| crystal | symmetry | case | method | remark | highest-frequency Γ mode without LO–TO splitting [cm⁻¹] |
|---|---|---|---|---|---|
| CuNiRhZr | No. 47 | under uniaxial strain of +1.5% in the [001] direction | DFT-r2SCAN | without LO-TO splitting | 232 |
| SnPtLa | No. 187 | (11-20)-plane biaxial strain: -2.4% | PET-MAD-S 1.6 (machine-learned potential) | without LO-TO splitting | 177 |
| HgP2 | No. 194 | external pressure of 8 GPa | rVV10 | without LO-TO splitting | 499 |
| ordered Fe2As0.5P0.5 | No. 74 | - | PET-OMat-S (machine-learned potential) | not the ground state; without LO-TO splitting | 416 |
| Ga5N2Sb3 | No. 160 | - | PET-MAD-S 1.6 (machine-learned potential) | without LO-TO splitting | 631 |
| Cd2MgSSe2 | No. 156 | - | PET-OMat-S (machine-learned potential) | without LO-TO splitting | 261 |
| ordered In0.5Al0.5P0.5As0.5 | No. 25 | - | PET-OMAD-S (machine-learned potential) | without LO-TO splitting | 397 |
| TiAs | No. 129 | - | DFT-PBEsol | without LO-TO splitting | 282 |
| Ga6PAs5 | No. 21 | - | DFT-PBEsol | without LO-TO splitting | 345 |
| CuAu3 | No. 221 | shear strain of +2.4% between the [110] and [001] directions | PET-OMat-S (machine-learned potential) | without LO-TO splitting | 156 |
| Ba2Ag2SeTeF2 | P4mm | +3% biaxial strain in the (100) plane, other dimensions held | DFT-HSE06 | without LO-TO splitting | 235 |
| Zn3Hg2MgS6 | No. 156 | external pressure of 1.5 GPa | PET-MAD-S 1.6 (machine-learned potential) | without LO-TO splitting | 399 |
| SnPb | No. 166 | under uniaxial strain of -2% in the [1-100] direction | DFT-PBEsol | without LO-TO splitting | 161 |
| Pb2Cd2S3Te | Cm | +1.6% uniaxial strain along [010] | DFT-HSE06 | without LO-TO splitting | 237 |
| NiZnTe | P4/nmm | - | MACE-MPA-0 (machine-learned potential) | without LO-TO splitting | 137 |
| SnZnAg2S4 | No. 7 | ε_biax = +1.5% in the (001) plane, all other strains zero | DFT-r2SCAN | without LO-TO splitting | 341 |